Calculated properties

* gas-phase insertion TiCpCl3 + SiF2 → Ti(SiClF2)CpCl2: ωB97X-D3(BJ) entropy change from separated reactants to the transition state on the singlet potential energy surface at 298 K and 1 bar -185.0 J/(mol K), zero-point energy of the singlet transition state relative to the separated reactants 3.6 kJ mol⁻¹
* reaction Ti(N(CH3)2)2Cl2(g) + 4 Si2H6(g) → TiSi2(s) + 2 CH3NCH2(g) + 2 SiH3Cl(g) + 2 H2(g) + 4 SiH4(g): r2SCAN+rVV10//rev-vdW-DF2 (remark: this method missed its lab check, putting depositions too far uphill) ΔEel for the reaction 2.56 eV, reaction free energy at 200 °C with each gas at 1 bar -0.61 eV, reaction free energy at 300 °C with each gas at 1 bar -1.17 eV, reaction free energy at 400 °C with each gas at 1 bar -1.72 eV
* H2* → 2 H* on aluminum/iridium-terminated IrAl(110) precovered with 2.9 N(CH3)2* per square nanometre, lateral cell area: 1.02 nm²: optB88-vdW//rev-vdW-DF2 (remark: the same calculation in rev-vdW-DF2 missed its lab check on clean surfaces' barriers; the saddle is mainly another motion than the bond's breaking) Ea from the adsorbed reactant 0.28 eV, reverse reaction barrier with respect to separately adsorbed products 1.52 eV, apparent activation barrier, referenced to the gas-phase reactant 0.17 eV
* clean Cu(111) surface, W atom (in C5O5W; bonded to 5 C, and to 2 Cu of the surface) of the adsorbed product of the step W(CO)6 → W(CO)5* + CO*, areal coverage of 1.14 per square nanometer: r2SCAN ΔSCF on r2SCAN+rVV10 geometries (remark: its lab check passed, but had no case like this; its calibration, in a metal, may not carry over; the product may have lower forms; less sure for a transition metal in a compound) W 4f7/2 BE (vs. EF, one-point calibration to experiment) 31.27 eV
* amorphous gallium zinc oxide with an atomic Ga:Zn ratio of 5:1, O atom (bonded to 3 Ga; 2.74 Å from the defect) at an O vacancy (charge +2; the missing O was bonded to 3 Ga; nearest metals Ga at 2.0 Å, Ga at 2.1 Å, Ga at 2.7 Å, Ga at 2.7 Å and Zn at 3.2 Å): DFT (r2SCAN) (remark: such values missed their lab check; a learned potential made the glass) ¹⁷O NMR quadrupolar coupling parameter C_Q 4.48 MHz, η (EFG) 0.48
* breaking of the Ge-O bond by H3PO4(aq) in germanium silicate modeled as the cluster GeF3-OSi(OH)3, extra explicit waters: 3, etchant: 1 M, mechanism: associative: r2SCAN-D4/SMD//B3LYP-D4 (remark: this method missed its lab check; the change with temperature is unreliable) log10 k (Eyring, per bond, k in s⁻¹, 80 °C, 1 M etchant) 4.7, log10 k (Eyring, per bond, k in s⁻¹, 160 °C, 1 M etchant) 6.1
* amorphous In-Ga-Zn oxide (In:Ga:Zn = 1:2:1), Zn atom (bonded to 4 O; 2.92 Å from the defect) at an O vacancy with one H 3.9 Å away (charge -1; as H on metal; the missing O was bonded to 2 Ga and 1 Zn; the metals nearest to the vacant site are Ga at 1.3 Å, Ga at 2.1 Å, In at 2.1 Å, Ga at 3.3 Å and Ga at 3.4 Å): DFT (r2SCAN) (remark: not checked against measurements; a learned potential made the glass; metals trap two of the electrons, and in HSE06 such forms are almost never as stable as charge +1; without the cell's charged background, about 0.2 eV higher per unit of positive charge; with the core hole its sign may differ) Zn 1s XPS binding energy shift (initial-state approximation) referenced to the mean of all Zn sites in the defect-free film -0.33 eV, defect-induced initial-state shift in the Zn 1s binding energy of the same atom 0.00 eV
* InGaZnO4 in P2/m, Rh on Ga's site, Ga and Zn ordered in rows, charge -1, spin 1/2, about Cs symmetry, nucleus: O with 2 Zn at 1.92 Å, 1 Ga at 1.96 Å and 1 Rh at 2.25 Å, 2.25 Å from the atom with the most spin: DD-PBE0 on HSE06 geometries isotropic hyperfine interaction with the oxygen-17 nucleus -71.7 MHz, electron–nuclear dipolar coupling constant T for ¹⁷O (A∥ = A_iso + 2T) -14.3 MHz, CQ(¹⁷O) -0.64 MHz, spin density integrated over the atom's Voronoi cell 0.088 electrons
* AlMo3 in Pm-3n, Mg_Mo: optB86b-vdW on r2SCAN geometries (remark: not checked against measurements) defect formation energy of dissolved Mg, chemical potentials fixed by bulk Mg and bulk Mo 1.81 eV
* monoclinic HfO2 in P2_1/c, Vac_O–S_O complex, most stable geometry for each charge state: DFT (r2SCAN) (remark: not checked against measurements) V_rel (q = +1, EF = VBM) 2.2 Å3, relaxation volume in charge state +1 with the Fermi level at the conduction band minimum 3.1 Å3
* polar o-ZrO2 co-doped on the cation sublattice with Mg (6.25%) and W (6.25%), no applied stress, random alloy modelled by one Zr28Mg2W2O64 SQS, single-domain, axis convention: 1 the longest axis, 3 parallel to P on the fluorite-referenced branch: r2SCAN+rVV10 clamped-ion term e33^(0) 0.63 C/m2, internal-strain contribution to the piezoelectric constant e33 -2.43 C/m2, clamped-ion elastic modulus C33 428 GPa
* gaseous C7F8, name: octafluorotoluene: G0W0@ωB97X-D3(BJ)//ωB97X-D3(BJ) electron binding energy of occupied level 13, numbered downward from the highest with degenerate levels taken together 19.4 eV
* 4H-SiC in P63mc, Mg on Si's site next to Mg on Si's site, 4H polytype, charge +1, spin 5/2, on the hexagonal site of Si and the quasi-cubic site of Si, about Cs symmetry, nucleus: C with 3 Si at 1.86 Å and 1 Mg at 2.13 Å, 3.48 Å from the atom with the most spin, mean of 2 alike: hybrid DFT (HSE06) smallest-magnitude principal value of the ¹³C hyperfine tensor -1.11 MHz, ¹³C hyperfine tensor eigenvalue with the second-largest absolute value -1.24 MHz, principal ¹³C hyperfine coupling constant of largest magnitude 27.1 MHz, core polarisation term of the ¹³C isotropic HFCC -11.2 MHz
* initially bare Mo(100), after adsorbing 20.2 H per nm², 0.79 nm² cell: rev-vdW-DF2//r2SCAN+rVV10 (remark: r2SCAN+rVV10 missed its lab check on level shifts; r2SCAN+rVV10's magnetism here may be an artefact) vacuum level relative to the Fermi level 5.50 eV, Φ(modified) − Φ(unmodified) 1.14 eV
* α-quartz SiO2 in P3_221, Na_i–Zr_Si complex, charge 0, spin 1/2, about C1 symmetry, nucleus: O with 2 Si at 1.62 Å, 3.03 Å from the atom with the most spin: hybrid DFT (HSE06) (remark: this charge is never the stable one) isotropic hyperfine interaction with the oxygen-17 nucleus -18.9 MHz, electron–nuclear dipolar coupling constant T for ¹⁷O (A∥ = A_iso + 2T) -0.77 MHz, CQ(¹⁷O) -5.17 MHz, quadrupole asymmetry parameter 0.45, spin density integrated over the atom's Voronoi cell 0.030 electrons, Ns↑ − Ns↓ in the atom's PAW sphere 0.002 electrons
* Ir(111)-(2×2)-O (θ = 1/4, fcc sites), C atom (in C7H9; bonded to H and 2 C; C-C 1.39 to 1.44 Å) of the adsorbed product of the step Ru(EtCp)2 → Ru(EtCp)* + EtCp*, areal coverage of 0.98 per square nanometer: PBEsol ΔSCF on r2SCAN+rVV10 geometries (remark: not checked against measurements; the product may have lower forms) core-level C 1s binding-energy shift (relative to C bonded to H, 2 C and Ru in gaseous Ru(EtCp)2, the lower in binding energy of 2 such, after adding the adsorbate-free surface's work function) -0.66 eV
* interstitial O near the Si2N2O/Si(001) interface, d = 0.6 Å into Si from interface 2, 2-fold Si coordination for q = 0, 2-fold for q = -2: HISS (remark: one site in one model; a metastable level in HSE06; its rebonding leaves an atom further out short of a bond; the defect moves or rebonds away from this site; the same calculation in HSE06 missed its lab check) trap energy ET − EV for the -1/-2 transition, referenced to the Si valence band 0.06 eV
* bare MgO(100) surface, ordered monolayer of the thiol C6H6S (R-SH → RS* + H*, R = phenyl, H* on a surface anion), grafting density 4.55 molecules/nm², 2 per simulation cell: BEEF-vdW on rev-vdW-DF2 geometries (remark: not checked against measurements; protons moved, so the layer isn't quite the equation's product) per-molecule reaction energy ΔEr (from the uncoated surface and gaseous reactant, ΔEr < 0 favorable) -0.50 eV
* rhombohedral LaAlO3 in R-3c, Ca on La's site next to a vacancy of O, charge +1, atom: Al with 5 O at 1.77 to 1.87 Å, 2.1 Å from the defect: r2SCAN ΔSCF (remark: such values missed their lab check, which had only other elements) Al 2p XPS chemical shift relative to the defect-free host 0.16 eV, Al 2p initial-state CLS vs. defect-free bulk 0.17 eV, final-state relaxation contribution to the Al 2p BE shift from the perfect-lattice value -0.01 eV
* amorphous In-Ga-Zn oxide (In:Ga:Zn = 10:1:1), Zn atom (neighbours O at 1.94, 1.94, 1.96 and 2.17 Å; nearest metal In at 2.97 Å; 2.18 Å from the defect) at an O vacancy (charge +2; the missing O was bonded to 2 In and 2 Zn; nearest metals Zn at 2.2 Å, In at 2.3 Å, In at 2.5 Å, Zn at 2.5 Å and In at 3.4 Å): LAK ΔSCF on r2SCAN geometries (remark: not checked against measurements; a learned potential made the glass; without the cell's charged background, about 0.2 eV higher per unit of positive charge) Zn 2p core-level binding energy shift relative to the Zn average in the defect-free film 0.39 eV
* H-containing amorphous SiOCN (11 at.% H, simulated as Si40O40N18C10H14), reaction Si-N + CH3OH → Si-OCH3 + H-N of one molecule with one Si-N bond, at one 1.75 Å bond picked for a low product, with the attacked Si bonded to 2 O and 2 N, and the leaving N to 3 Si at angles of 125° and 126° to the bond, with the molecule beside it, before it reacts: r2SCAN+rVV10 (remark: the glass is a bond-switching model) Bader charge on Si at the site of attack 3.18 e, Bader charge on the leaving N atom -2.29 e, Bader charge of the oxygen from the molecule -1.20 e, net atomic charge of the transferred H from Bader analysis 0.62 e
* MgCp2 adsorbed on amorphous Al2O3 with 7.2 F per nm², undissociated, 0.90 molecules/nm²: HSE06-D3//r2SCAN+rVV10 (remark: not checked against measurements; partly dissociated, with a bond stretched by over 18%; one small patch, and a learned potential made the glass; the surface is metastable, as it has a lower form; a bond of the surface opens) electronic adsorption energy ΔE_ads, exothermic negative -1.90 eV
* lone Co adatom on the Mg-alloyed Al(111) surface, with Mg in 25% of top-layer sites: r2SCAN+rVV10 (remark: the adatom is metastable, as it's lower once it enters or rearranges the surface; functionals disagree on its spin; the added element's arrangement is assumed) d(ad–Al), shortest, most stable site 2.35 Å, zad − z_top(clean) at the lowest-energy site 1.21 Å, magnitude of the Hirshfeld atomic spin population N↑ − N↓ of the adatom at the minimum-energy site 1.84 μB
* Zn diffusion along the Σ9 (221)[1-10] symmetric tilt grain boundary in fcc Rh: RPBE (remark: the same calculation in r2SCAN missed its lab check) segregation energy referenced to the solute's lowest-energy site in bulk Rh (negative values favor segregation) -0.11 eV